Computed values

Formula	Symmetry	Functional	Lattice contribution to the thermal conductivity at 600 K, maximized over direction (Boltzmann equation, r2SCAN functional) [W m-1 K-1]
GaGeO3	P-31m	r2SCAN	13.09